First-principles data

Task: estimate the a mean-field microkinetic model on r2SCAN+rVV10//rev-vdW-DF2 (worse than guessing on published processes) result for thermal ALD growth of CoAl (Co(acac)3 → Al(CH3)2Cl → H2) on CoAl(110) with Al/Co termination (doses: 10 Pa for 2 s then 100 Pa for 10 s then 100 Pa for 10 s, with 5 s purges, acac: acetylacetonate) (remark: this model missed its lab check; the model has no sink for the precursor's carbon, so any that stays limits growth; the slab's lower magnetic state isn't used; no growth of CoAl, with solid Al2O3 favoured; that may be false, as this functional puts deposition too far uphill).
Answer: net Al GPC at 200 °C 0.00 atoms/nm² and net Co GPC at 200 °C 0.00 atoms/nm²